| crystal | symmetry | case | method | remark | result | experimental value |
|---|---|---|---|---|---|---|
| Na2TiMo3O12 | R3 | - | r2SCAN, at 0 K, by one route | - | spontaneous polarization 83.8 μC/cm2 | - |
| Cd2SbSe2I3 | R3m, no. 160 | - | r2SCAN, of the electrons alone, at long wavelengths | - | real part of the refractive index 2.832; n_max − n_min 0.877 | - |
| InMg2NaCl6 | P21/m, no. 11 | - | HSE06+D3 | - | net magnetization 0.0 μ_B/atom | - |
| Hg2GeS4 | I-4 | - | DFT-r2SCAN | - | volume 24 A^3/atom | - |
| AlLuSi | Cmcm, no. 63 | - | DFT-r2SCAN | - | minimum over directions of the r2SCAN phonon-limited resistivity ρ at 300 K 10.56 μΩ-cm | - |
| KNaB2O4 | R-3 | - | DFT-HSE06 | - | calculated band-gap energy 5.9 eV | - |
| GaZnMg | P63mc, no. 186 | wavelength: 300, thickness: 10 | PBEsol, from the optical spectrum | - | free-carrier plasma energy 8.06 eV | - |
| HgSrLi12 | Fm-3c, no. 226 | - | r2SCAN, from the optical spectrum | - | free-carrier plasma energy 4.62 eV | - |
| Ti2CN4 | P-3m1, no. 164 | - | r2SCAN+rVV10 | without LO-TO splitting | highest-frequency Γ mode without LO–TO splitting 2101 cm-1 | - |
| fluorite ThO2 | - | - | r2SCAN+rVV10 | - | E_form -4.2 eV per atom | formation enthalpy = -1230.5 kJ/mol (single crystal, 298 K) |
| Ru2ScLu | Fm-3m, no. 225 | - | DFT-r2SCAN | - | E_form -0.5 eV per atom | - |
| NiTiGe | Pnma, no. 62 | - | DFT-r2SCAN | - | E_form -0.7 eV per atom | - |